When a dilute Rh solute in Sr2Cu2O5 in Pbam is calculated with DFT (r2SCAN) (remark: it replaces Cu; with a chemical potential of -0.94 eV for the replaced atom), the heat of solution with respect to the pure elemental solute is -1.66 eV.

We ran DFT (r2SCAN) on a dilute Si dopant in β-brass (ZnCu) in Pm-3m, no. 221 (remark: it replaces Zn; with a chemical potential of -0.18 eV for the replaced atom) and found that its heat of solution with respect to the pure elemental solute is 0.13 eV.

Measurements on Mo (phase not stated) find an activation energy of diffusion of 81.8 kcal/mol (single crystal, for Cr, 1273 to 1423 K, tracer). When Cr migration by the vacancy mechanism in Mo in Im-3m (bcc, on Mo's site, paired with a vacancy of Mo) is calculated with DFT (r2SCAN), the ΔE_m for 3D migration is 1.38 eV, the highest solute-jump saddle-point energy E_sp is 1.14 eV, the Q (diffusion) is 4.41 eV, the monovacancy formation energy is 3.07 eV and the impurity-vacancy binding energy (positive for attraction) is 0.03 eV.

We ran r2SCAN+rVV10 on triclinic Nb9IrS20 in P-1, no. 2 and found that its nearest-neighbour bond length d(Nb–S) is 2.34 angstrom and its nearest-neighbour bond length d(Ir–S) is 2.40 angstrom.

When tin replacing gallium in rhombohedral indium gallium zinc oxide in R3m, no. 160 is calculated with hybrid DFT (HSE06) (remark: further charges may be stable), the (+/0) CTL above the VBM is 3.00 eV and the (+/0) CTL below the CBM is 0.03 eV.

We ran r2SCAN+rVV10 with HSE06 band edges on an antimony interstitial in hexagonal GaNa3K6Sb4 in P63/mmc, no. 194 (Δμ at the growth limit of lowest defect ΔH_f) and found that its ΔE_f(q = +1) with the Fermi energy at the VBM is 0.84 eV, its ΔE_f(q = 0) with the Fermi energy at the VBM is 0.86 eV and its ΔE_f(q = -2) with the Fermi energy at the VBM is 3.10 eV.

When nitrogen replacing silicon in orthorhombic calcium magnesium silicide in Pnma, no. 62 is calculated with r2SCAN with HSE06 band edges, the (+/0) CTL above the VBM is 0.08 eV and the (+/0) CTL below the CBM is 0.21 eV.

We ran r2SCAN+rVV10 on rhombohedral TlMgP in R-3m, no. 166 and found that its exfoliation energy per unit area is 21.4 meV/Å^2, its exfoliation energy E_exf is 57 meV per atom and its exfoliation energy E_exf referenced to a more stable stacking sequence is 22.4 meV/Å^2.